Calculated properties

Formula; Space group; Theory; Average volume per atom [A^3/atom]
Be8SiC5; P-4m2; DFT-r2SCAN; 7.2